First-principles data

Within r2SCAN, the (11-20) surface of KTiS2 [R3m] (5.3 Å film) is found to have a density of states within about 0.2 eV of the Fermi level of 0.284 states/eV per atom.
A (110)-oriented surface of Hf4TiN5 [I4/m] (14.9 Å thin film) was studied in PBEsol, where its density of states within about 0.2 eV of the Fermi level equals 0.416 states/eV per atom.
A (100)-oriented surface of B19 NbPt (11.5 Å thin film) was studied in r2SCAN, where its density of states within about 0.2 eV of the Fermi level equals 0.918 states/eV per atom.
Within LDA, a (010)-oriented surface of Al2Cu [P21/m] (9.7 Å thin film) (remark: doubtful) is found to have a density of states within about 0.2 eV of the Fermi level of 0.300 states/eV per atom.
A (10-11)-oriented surface of Pd4Ag [R-3m] (4.8 Å thin film) was studied in r2SCAN+SOC (remark: doubtful), where its density of states within about 0.2 eV of the Fermi level equals 1.481 states/eV per atom.
The (10-10) surface of Sc2Au4ZnGa [R-3m] (6.6 Å film) was studied in PBEsol, where its density of states within about 0.2 eV of the Fermi level equals 0.576 states/eV per atom.
A (010)-oriented surface of Pd5Te [C2/m] (4.0 Å thin film) was studied in r2SCAN (remark: doubtful), where its density of states within about 0.2 eV of the Fermi level equals 0.855 states/eV per atom.
Within SG4, Zr2FeSi2 [C2/m] is found to have a density of states within about 0.2 eV of the Fermi level of 0.558 states/eV per atom.
A (11-20)-oriented surface of CoAl [P3m1] (5.3 Å thin film) was studied in HSE06 (remark: doubtful), where its density of states within about 0.2 eV of the Fermi level equals 0.235 states/eV per atom and its spin polarisation near the Fermi level equals 24.46 %.
Within PBEsol, a (001)-oriented surface of Hägg carbide χ-Fe5C2 (12.2 Å thin film) is found to have a density of states within about 0.2 eV of the Fermi level of 0.903 states/eV per atom, a spin polarisation near the Fermi level of -25.33 % and a largest spin moment on one atom of 2.519 μB.
Within r2SCAN+SOC, a (100)-oriented surface of SrCuIn3 [I4mm] (4.5 Å thin film) is found to have a density of states within about 0.2 eV of the Fermi level of 0.762 states/eV per atom.
Ru2CoNiAl4 [I4/mmm] was studied in HISS, where its density of states within about 0.2 eV of the Fermi level equals 0.266 states/eV per atom.